Calculated properties

mBJ gives tetragonal Al2GaBN4 [I-42m] ((001) in-plane biaxial strain of -2%) a calculated energy gap of 4.66 eV.

HSE03+SOC predicts that orthorhombic Al3BP3N [Pmm2] has a calculated direct band gap of 1.017 eV and a hole effective mass (harmonic mean over directions) of 0.524 mₑ.